Calculated properties

HSE06 gives a Li-on-Ga substitution next to a Sc-on-Ga substitution (LiGa–ScGa) in GaN (charge 0, spin 1, about Cs symmetry, nucleus: Ga with 4 N at 1.89 to 1.97 Å, 3.29 Å from the atom with the most spin, mean of 2 alike) (remark: the isotropic part lacks core polarization) a smallest-magnitude principal value of the ⁶⁹Ga hyperfine tensor of -7.62 MHz, a ⁶⁹Ga principal hyperfine coupling constant (second largest in magnitude) of -8.47 MHz and a ⁶⁹Ga principal hyperfine coupling constant (largest in magnitude) of -8.98 MHz.